{"compound": "polar o-ZrO2 with 12.5% of the cations replaced by Ti", "system": "epitaxial constraint: polar phase (111), biaxial strain -2%, orientation of lowest energy for this phase, 1 SQS, Zr28Ti4O64", "method": "LDA", "remark": "not checked against measurements", "computed band gap (counting any defect levels) [eV]": 3.05}
{"compound": "α-cristobalite SiO2(101) at a hydroxyl coverage of 4.9 nm⁻² (one OH per silanol Si)", "system": "reaction O-GaEt2* + N2O → O-GaEt(OEt)* + N2 (oxidant's insertion; following O-H* + GaEt3 → O-GaEt2* + C2H6; the grafted Ga is bonded to one O and one OH of the surface), cell area 1.63 nm²", "method": "r²SCAN+rVV10", "zero-point energy correction to the activation barrier from the adsorbed state [eV]": -0.10, "zero-point energy correction to the transition-state energy relative to the separated reactants [eV]": -0.09, "change in zero-point energy upon adsorption, before any reaction [eV]": 0.01, "zero-point vibrational energy (ZPVE) correction to the energy of reaction, from separated reactants to separated products [eV]": -0.02}
{"compound": "HfB2", "space_group": "P6/mmm", "system": "Nb on Hf's site, rich limits set by the pure elements or spontaneous vacancies, ignoring other compounds", "method": "RPBE on r²SCAN geometries", "remark": "not checked against measurements; may not be converged with the cell's size", "defect formation energy of dissolved Nb, Hf-rich chemical potentials, bulk Nb reference [eV]": 0.76, "defect formation energy of dissolved Nb, B-rich chemical potentials, bulk Nb reference [eV]": -2.17}
{"compound": "bare Pt(111)", "system": "O atom (in CO; bonded to C) of reacted Mo(CO)6 (split into C5MoO5 (on Pt) and CO (on Pt)), coverage 0.94 per nm²", "method": "PBEsol ΔSCF on r²SCAN+rVV10 geometries", "remark": "its lab check passed, but had no case like this; other products may be lower", "binding energy of the O 1s photoemission line (zero at the Fermi level, calibrated using one measured line) [eV]": 532.56}
{"compound": "wurtzite AlN", "system": "complex formed by a silicon substitutional on aluminum and a calcium substitutional on aluminum, charge 0, C1 symmetry, local vibrational mode: the only one, mainly a stretch of N-Si", "method": "r²SCAN", "remark": "may lie within the host's longitudinal optical band", "harm. freq. [cm-1]": 923, "ω_harm (defect ²⁸Si → ³⁰Si) [cm-1]": 918}
{"compound": "amorphous GeO2", "system": "reaction Ge-O + HBr → Ge-Br + H-O of one molecule with one Ge-O bond, at one 1.74 Å bond picked as typical, with the attacked Ge bonded to 4 O, and the leaving O to 2 Ge at an angle of 127° to the bond", "method": "r²SCAN+rVV10", "remark": "a learned potential made the glass", "zero-point energy correction to the pre-reaction complex energy (relative to the free gas and the empty glass) [eV]": 0.03}
{"compound": "gaseous Ni(OH)2", "system": "name: dihydroxonickel", "method": "binary-encounter-Bethe (BEB) theory on G0W0 levels//ωB97X-D3(BJ)", "remark": "not checked against measurements", "σ_ion (total, electron impact, 100 eV) [Å²]": 7.74, "σ_ion (total, electron impact, 200 eV) [Å²]": 7.04, "σ_ion (total, electron impact, 500 eV) [Å²]": 4.76, "σ_ion (total, electron impact, 1000 eV) [Å²]": 3.08}
{"compound": "metathesis reaction NbHCl4 + AlH3 → NbH2Cl3 + AlH2Cl in the gas phase", "method": "ωB97X-D3(BJ)", "length of the newly formed Nb–H bond in the first product [Å]": 1.72, "MBO(Nb–H) for the new bond in the first product": 0.94, "Hirshfeld partial charge on the Nb atom of the first product [e]": 0.67, "new Al–Cl bond length in the second product [Å]": 2.10, "second-product Mayer bond order for the newly created Al–Cl bond": 1.18, "Hirshfeld charge at the Al center of the second product [e]": 0.52}
{"compound": "amorphous Al2O3 on an amorphous SiO2 substrate", "system": "O vacancy (charge -2; 5.2 Å into the amorphous Al2O3 from the interface; nearest its centre are Al at 1.6 Å, Al at 1.8 Å and Al at 2.2 Å) in a stack", "method": "PBEsol on HSE06 geometries", "remark": "atoms' shifts narrowly missed their lab check; one small model of the interface", "defect-induced Al 2p BE shift in the initial-state approximation (one atom, 3.2 Å from the defect center) [eV]": -0.63, "defect-induced Al 2p BE shift in the initial-state approximation (one atom, 3.3 Å from the defect center) [eV]": -0.54, "defect-induced O 1s BE shift in the initial-state approximation (one atom, 3.4 Å from the defect center) [eV]": -0.87, "defect-induced O 1s BE shift in the initial-state approximation (one atom, 3.5 Å from the defect center) [eV]": -1.22}
{"compound": "adsorbed Na monomer on the p(2×2) buckled-dimer phase of clean Si(100)", "method": "transition-state theory on r²SCAN+rVV10", "remark": "this method missed its lab check on barriers; probably depends on the cell's size; may depend on the cell and k-mesh", "single-path hopping rate in the second most favourable direction at 25 °C [s⁻¹]": 1.3e+07, "single-path hopping rate in the second most favourable direction at 100 °C [s⁻¹]": 1.3e+08, "single-path hopping rate in the second most favourable direction at 250 °C [s⁻¹]": 1.8e+09, "single-path hopping rate in the second most favourable direction at 400 °C [s⁻¹]": 7.6e+09}
{"compound": "the reaction CH3C(O)2CHC(CH2)O* + O* → CH3C(O)2CHC(CH)O* + OH* on Rh(100)", "method": "RPBE//rev-vdW-DF2", "barrier height from the separately adsorbed reactants [eV]": 1.38}
{"compound": "Al7BN8", "space_group": "Cm, #8", "system": "gadolinium substitutional on aluminum, chemically ordered alloy, 4b site, 4 N neighbors, mean bond length 1.90 Å", "method": "DD-RSH-CAM", "nearest-neighbour distance d_NN of Gd (neighbour: N), charge -2 [Å]": 2.23, "off-center displacement of Gd (charge state -2) [Å]": 0.13}